1. Au8CuIn2 in Immm: HSE06 theoretical Eg 0.00 eV
2. silver gold gallium fluoride (Ag2AuGaF6) in C2/m: PBE0-1/3 theoretical widest band gap in the vicinity of the Fermi level 4.370 eV, theoretical highest occupied to lowest unoccupied eigenvalue gap 4.370 eV
3. platinum silicide (Pt2Si3) in P63/mmc, Co substitutional on Si (CoSi) (4-fold site), site fraction 1/18: r2SCAN cell length a 3.848 Å, c-axis lattice parameter 12.34 Å, mean dopant-site bond length (CN = 4) 2.352 Å, atomic volume change ΔΩ/Ω0 -0.564 %
4. silver tin selenide (Ag2SnSe3) in Cm: r2SCAN theoretical widest band gap in the vicinity of the Fermi level 0.203 eV, theoretical highest occupied to lowest unoccupied eigenvalue gap 0.203 eV [observed: Ag2SnSe3 (phase not stated): band gap 0.81 eV (293 K, photoelectric gap, photoconductivity)]